First-principles data

triclinic In2W2Mo3O10 (P-1, triclinic) was studied in r²SCAN, where its magnetic moment per atom equals 0.00 μ_B/atom.

Within r²SCAN, cubic Ta6NiRh (Pm-3, cubic) is found to have a magnetic moment per atom of 0.00 μ_B/atom.

cubic Nb16Co16GaGe15 (I-43m, cubic) was studied in r²SCAN, where its magnetic moment per atom equals 0.00 μ_B/atom.

Within r²SCAN, orthorhombic InBrF2 (C222_1, orthorhombic) is found to have a magnetic moment per atom of 0.00 μ_B/atom.